Simulation summary

According to RPBE ΔSCF on r2SCAN+rVV10 geometries, a surface Ru atom (bonded to 6 Al and 4 Ru, and to Cl of the adsorbate; level with the adsorbate-free surface's top heavy atom; one of 2 alike) beside reacted NbCl5 (split into Cl3Nb (on Al and Ru) and 2 × Cl (on Al and Ru)) on clean RuAl(110) surface (adsorbed at a surface density of 1.00 × 10¹⁴ per cm²) (remark: its lab check passed, but had no case like this; other products may be lower) has a ΔBE(Ru 3d5/2) vs. the substrate peak of -0.01 eV.